Task: estimate the TASK result for monoclinic MnFe2Co3 [No. 10].
Answer: average DOS within approximately ±0.2 eV of the Fermi level 0.828 states/eV per atom, DOS spin polarization near EF -69.77 % and largest on-site spin moment 3.301 μB